Calculated properties

r2SCAN+rVV10 run on organosilicate glass (SiCOH) with CH2 as a quarter of its bridges (modelled as Si32C16O48H32), one NH3 molecule, at one cell's bottleneck, in a ring of 8 Si, 3 C and 5 O atoms, centred 2.3 Å from the nearest atom of the undisturbed glass, closest contact H to H 1.88 Å, at the transition state (remark: the glass is a bond-switching model) finished: molecular Bader charge = 0.00 e, maximum intramolecular bond distance = 1.019 Å, maximum atomic displacement of the glass = 0.47 Å, host strain energy = 0.26 eV
r2SCAN+rVV10 run on amorphous silicon oxycarbide with 9% C and no H (modelled as Si42C10O64), one HF molecule, at one cell's bottleneck, in a ring of 10 Si, 1 C and 9 O atoms, centred 2.41 Å from the nearest atom of the undisturbed glass, closest contact H to O 1.63 Å, at the transition state (remark: the glass is a bond-switching model; for the intact gas, which may also react with the glass; one of the path's saddles is unconfirmed, so the barrier may be too low) finished: molecular Bader charge = -0.04 e, bond length of the molecule = 0.951 Å, maximum atomic displacement of the glass = 0.21 Å, host strain energy = 0.17 eV
r2SCAN+rVV10 run on BPSG with an atomic ratio B:P:Si = 3:2:14 (modeled as Si28B6P4O75), one triplet O2 molecule, guest stationary in the most stable position of one cell, its centre 2.84 Å from the nearest atom of the empty glass, nearest guest–host pair O–O at 2.87 Å (remark: the glass is a bond-switching model; the search can miss sites where the gas takes an electron or reacts) finished: molecular Bader charge = -0.02 e, proportion of the isolated molecule's spin that remains localised on it = 0.99, bond length of the molecule = 1.224 Å, maximum atomic displacement of the glass = 1.07 Å, host strain energy = 0.04 eV, strain energy not recovered on removing the gas = 0.04 eV
r2SCAN+rVV10 run on Si30C10O55H30 supercell representing OSG (SiCOH) with 1 terminal methyl per 3 Si, one H2O molecule, transition state with closest guest–host pair H···O at 1.95 Å, in one cell's bottleneck centred 0.85 Å from the nearest atom of the glass without the guest (remark: the glass is a bond-switching model; a lower path may be missing) finished: molecular Bader charge = -0.02 e, maximum intramolecular bond distance = 0.969 Å, maximum atomic displacement of the glass = 1.91 Å, host strain energy = 0.35 eV
r2SCAN+rVV10 run on amorphous BN with sp² bonding, one HF molecule, site of lowest insertion energy in one supercell, nearest atom of the unperturbed glass 2.47 Å from its center, tightest contact H–N 1.52 Å, thermal motion neglected (remark: the glass is a bond-switching model; for the intact gas, which may also react with the glass) finished: molecular Bader charge = -0.10 e, bond length of the molecule = 0.998 Å, maximum atomic displacement of the glass = 0.07 Å, host strain energy = 0.10 eV
r2SCAN+rVV10 run on low-k organosilicate glass (SiCOH) with a 2:3 CH3:Si ratio (Si27C18O45H54 supercell), one CO2 molecule, transition state with closest guest–host pair O···H at 2.27 Å, in one cell's bottleneck centred 1.95 Å from the nearest atom of the glass without the guest (remark: the glass is a bond-switching model) finished: molecular Bader charge = -0.03 e, maximum intramolecular bond distance = 1.169 Å, maximum atomic displacement of the glass = 1.07 Å, host strain energy = 0.12 eV
r2SCAN+rVV10 run on hydrogenated amorphous silicon nitride (SiN:H) with 20% H (modelled as Si44N62H26), one NO molecule, at one cell's lowest site, centred 2.8 Å from the nearest atom of the undisturbed glass, closest contact N to H 2.39 Å, at rest (remark: the glass is a bond-switching model; the search can miss sites where the gas takes an electron or reacts) finished: molecular Bader charge = -0.06 e, proportion of the isolated molecule's spin that remains localised on it = 0.97, bond length of the molecule = 1.169 Å, maximum atomic displacement of the glass = 0.07 Å, host strain energy = 0.01 eV
r2SCAN+rVV10 run on FSG (SiOF) with 7 at.% F (modeled as Si36F8O68), one HF molecule, transition state with closest guest–host pair H···O at 2.19 Å, in one cell's bottleneck centred 2.65 Å from the nearest atom of the glass without the guest (remark: the glass is a bond-switching model; the gas only turns or shifts at the saddle) finished: molecular Bader charge = -0.03 e, bond length of the molecule = 0.937 Å, maximum atomic displacement of the glass = 0.15 Å, host strain energy = 0.07 eV
r2SCAN+rVV10 run on densified amorphous SiO2, one HF molecule, at one cell's lowest site, centred 2.53 Å from the nearest atom of the undisturbed glass, closest contact H to O 1.63 Å, at rest (remark: the glass is a bond-switching model) finished: molecular Bader charge = -0.05 e, bond length of the molecule = 0.960 Å, maximum atomic displacement of the glass = 0.09 Å, host strain energy = 0.09 eV
r2SCAN+rVV10 run on hydrogenated amorphous carbon (a-C:H, 36 at.% H, C96H54 cell), one HCl molecule, at one cell's bottleneck, in a ring of 24 C atoms, centred 1.65 Å from the nearest atom of the undisturbed glass, closest contact H to C 1.62 Å, at the transition state (remark: the glass is a bond-switching model; for the intact gas, which may also react with the glass; a lower path may be missing) finished: molecular Bader charge = -0.12 e, bond length of the molecule = 1.317 Å, maximum atomic displacement of the glass = 0.82 Å, host strain energy = 0.89 eV
r2SCAN+rVV10 run on amorphous Si40C44H60 (SiC:H, [H] = 42 at.%), one CO molecule, transition state with closest guest–host pair C···H at 1.87 Å, in one cell's bottleneck centred 1.23 Å from the nearest atom of the glass without the guest (remark: the glass is a bond-switching model; for the intact gas, which may also react with the glass) finished: molecular Bader charge = -0.10 e, bond length of the molecule = 1.146 Å, maximum atomic displacement of the glass = 1.33 Å, host strain energy = 0.39 eV
r2SCAN+rVV10 run on a-SiOCN containing 11 at.% H (Si40O40N18C10H14 cell), one H2O molecule, transition-state geometry, one cell's bottleneck, ring composition 8 Si, 1 C, 2 N, 5 O, center 2.09 Å from the nearest unperturbed host atom, shortest guest–host distance 1.72 Å (H–O) (remark: the glass is a bond-switching model; for the intact gas, which may also react with the glass) finished: molecular Bader charge = -0.03 e, maximum intramolecular bond distance = 0.970 Å, maximum atomic displacement of the glass = 0.12 Å, host strain energy = 0.08 eV